Simulation summary

BiRuO$_{4}$ in No. 15 | HSE06 hybrid DFT | calculated least direct gap 1.53 eV | density 8.30 g/cm³ | energy above competing phases 7 meV/atom